According to r2SCAN meta-GGA, monoclinic BiPtRhIrO6 (space group C2, monoclinic) has a shear modulus of 46 GPa and a Young's modulus of 123 GPa.
At the r2SCAN meta-GGA level, MnFeCo2Al3 (space group I4mm) shows a shear modulus of 108 GPa and a Young's modulus of 257 GPa.
According to r2SCAN meta-GGA, tetragonal Sc3PdH4 (space group P4/mmm, tetragonal) has a shear modulus of 54 GPa and a Young's modulus of 139 GPa.
At the r2SCAN meta-GGA level, rhombohedral Pm3Sc3Tl2C2 (space group R-3m, rhombohedral) shows a shear modulus of 66.8 GPa and a Young's modulus of 159 GPa.
At the r²SCAN+rVV10 level, monoclinic Al4Ge3SiSe4 (space group Pm, monoclinic) shows a shear modulus of 23 GPa and a Young's modulus of 57 GPa.
According to r²SCAN+U, rhombohedral NiHf(BO3)2 (space group R-3, rhombohedral) has a shear modulus of 88 GPa and a Young's modulus of 225 GPa.
According to r2SCAN meta-GGA, trigonal Fe4In2O9 (space group P-3c1, trigonal) has a shear modulus of 71 GPa and a Young's modulus of 189 GPa.
According to r2SCAN meta-GGA, tetragonal Ca2Nd2Cu3O8 (space group I4/mmm, tetragonal) has a shear modulus of 74 GPa and a Young's modulus of 190 GPa.